DFT results

Crystal & Symmetry & Functional & Width of the hyperbolic region [eV] & ⟨ε$_{2}$^inter⟩ (800–2500 nm) \\
\hline
monoclinic SrIn$_{2}$Sn$_{3}$ & #15 & DFT-r2SCAN & 0.00 & 69 \\